Within r²SCAN, ordered WSe₀.₂₅S₁.₇₅ [P6₃mc] is found to have a ρ_calc of 7.39 g/cc, a ΔE vs. competing phases of 1 meV/atom and a cohesive energy of 5.45 eV atom⁻¹.
BiScO₄ [Pca2₁] was studied in r2SCAN+rVV10, where its ρ_calc equals 6.59 g/cc and its cohesive energy equals 5.19 eV atom⁻¹.
Within r²SCAN, MnFeOs2 [Cmcm] is found to have a ρ_calc of 15.60 g/cc, a ΔE vs. competing phases of 46 meV/atom, a cohesive energy of 6.00 eV atom⁻¹ and a DOS at EF of 0.57 per eV per atom.
MoO₃ (molybdenum trioxide) [R3̄] was studied in r²SCAN, where its ρ_calc equals 3.81 g/cc, its ΔE vs. competing phases equals 66 meV/atom and its cohesive energy equals 5.54 eV atom⁻¹. As measured, MoO3 (Pnma) has a density of 4.696 g/cm³ (299 K). As measured, MoO3 (orthorhombic, Pnma) has a cohesive energy of 2136 kJ/mol (atomization energy at 0 K).
Within r²SCAN, chalcopyrite CuBS₂ is found to have a ρ_calc of 4.09 g/cc, a ΔE vs. competing phases of -15 meV/atom and a cohesive energy of 4.43 eV atom⁻¹.
Nb₃GeC₂ [P6₃/mmc] was studied in r²SCAN, where its ρ_calc equals 7.82 g/cc, its ΔE vs. competing phases equals 33 meV/atom, its cohesive energy equals 6.99 eV atom⁻¹ and its DOS at EF equals 0.46 per eV per atom.
Within r²SCAN, Mg₃Pt₁₇Ga₄ [I4/mmm] is found to have a ρ_calc of 16.89 g/cc, a ΔE vs. competing phases of 35 meV/atom, a cohesive energy of 5.28 eV atom⁻¹ and a DOS at EF of 0.68 per eV per atom.
Hf₃Zr₂TaC₄N₂ [Pmma] was studied in PBEsol, where its ρ_calc equals 11.39 g/cc, its ΔE vs. competing phases equals 12 meV/atom and its DOS at EF equals 0.25 per eV per atom.
Within r²SCAN, Gd₂V₂O₂Se₃ [P6₃/mmc] is found to have a ρ_calc of 6.91 g/cc, a ΔE vs. competing phases of 14 meV/atom and a cohesive energy of 5.71 eV atom⁻¹.
Within r²SCAN, Co₂Pt₃ [R3̄m] is found to have a ρ_calc of 16.85 g/cc, a ΔE vs. competing phases of 61 meV/atom, a cohesive energy of 5.38 eV atom⁻¹ and a DOS at EF of 0.83 per eV per atom.
Within r2SCAN+rVV10, Bi2CoIrSe2 [P21] is found to have a ρ_calc of 11.00 g/cc, a ΔE vs. competing phases of 66 meV/atom, a cohesive energy of 4.07 eV atom⁻¹ and a DOS at EF of 0.17 per eV per atom.
Ta₃Ir₄Ga [C2/m] was studied in r²SCAN, where its ρ_calc equals 18.53 g/cc, its cohesive energy equals 7.49 eV atom⁻¹ and its DOS at EF equals 0.525 per eV per atom.